Calculated properties

Task: estimate the hybrid DFT (HSE06) result for intermetallic Zr5RuAl4 (#123) (remark: doubtful: it includes the strain energy of another functional's geometry).
Answer: formation energy -0.5 eV/atom

Task: estimate the hybrid DFT (HSE06) result for the rhodium platinum arsenide RhPtAs (#216) (remark: doubtful: it includes the strain energy of another functional's geometry).
Answer: formation energy -0.5 eV/atom

Q: What does MACE-MPA-0 (machine-learned potential) give for the beryllium mercury zinc sulfide BeHgZn2S4 (#160)?
A: The formation energy is -0.6 eV/atom.

Q: What does DFT (r2SCAN) give for intermetallic Ta2Pt (#139)?
A: The formation energy is -0.5 eV/atom.

Q: What does DFT (PBEsol) give for intermetallic ZrPtCuAl (#216)?
A: The formation energy is -0.8 eV/atom.

Q: What does SOGGA give for Zr4Ta4ZnAu3 (I4mm)?
A: The formation energy is -0.3 eV/atom.

Q: What does rMS-RPBEl give for Ag3TaS3Se (#160)?
A: The formation energy is -0.4 eV/atom.

Task: estimate the DFT (r2SCAN) result for the lanthanum aluminum germanide La2AlGe (#38).
Answer: formation energy -0.7 eV/atom

Q: What does hybrid DFT (HSE06) give for intermetallic MgIn2 (#65) (remark: doubtful: it includes the strain energy of another functional's geometry)?
A: The formation energy is 0.0 eV/atom.

Task: estimate the DFT (PBEsol) result for intermetallic La3ZnGa2 (#123).
Answer: formation energy -0.5 eV/atom

Task: estimate the TM result for the tantalum niobium tungsten sulfide Ta2NbWS6 (#146).
Answer: formation energy -0.9 eV/atom

Task: estimate the DFT (PBEsol) result for In4GaSb5 (Imm2).
Answer: formation energy -0.1 eV/atom

Task: estimate the DFT (PBEsol) result for the sodium gallium iodide Na4GaI5 (#12).
Answer: formation energy -1.2 eV/atom

Q: What does DFT (r2SCAN) give for the mercury zinc sulfide HgZnS2 (#122)?
A: The formation energy is -0.6 eV/atom.

Q: What does DFT (LDA) give for intermetallic LaYGaZn (#216)?
A: The formation energy is -0.5 eV/atom.

Task: estimate the DFT (r2SCAN) result for Cu2AlGaSe2Te2 (#5).
Answer: formation energy -0.5 eV/atom